DFT results

Task: estimate the r2SCAN meta-GGA result for Sr on B's site in zinc-blende BP [F-43m].
Answer: shortest Sr–P separation, defect charge +1 2.44 Å, displacement of Sr from the lattice site in charge state +1 0.83 Å, shortest Sr–P separation, defect charge 0 2.46 Å, displacement of Sr from the lattice site in charge state 0 0.83 Å, shortest Sr–P separation, defect charge -1 2.52 Å and displacement of Sr from the lattice site in charge state -1 0.83 Å